GGA-PBEsol gives Si diffusion along the coincidence interface of Ru(0001) with Si-terminated 3C-SiC(111) (commensurate 4:3 interface supercell, rotated 30°, SiC strained 1.4%/1.4%) (remark: the same calculation in r2SCAN missed its lab check; an idealized interface) an energy of the substitutional Si above the most stable state of Si there of 0.00 eV, an energy of the pair of substitutional Si and a vacancy on Ru sites above the most stable state of Si there of 1.78 eV and an energy of the Si interstitial or interstitialcy above the most stable state of Si there of 2.40 eV.

RPBE gives silicon diffusing along a symmetric Σ3 (112)[1-10] tilt grain boundary in BCC tungsten (remark: the same calculation in r2SCAN missed its lab check) an energy of the substitutional Si above the most stable state of Si there of 0.00 eV and an energy of the pair of substitutional Si and a vacancy on W sites above the most stable state of Si there of 2.48 eV.

r²SCAN predicts that Si grain-boundary diffusion in fcc Rh along the Σ5 (210)[001] symmetric tilt boundary (remark: this method missed its lab check) has an energy of the substitutional Si above the most stable state of Si there of 0.00 eV, an energy of the pair of substitutional Si and a vacancy on Rh sites above the most stable state of Si there of 1.13 eV and an energy of the Si interstitial or interstitialcy above the most stable state of Si there of 0.05 eV.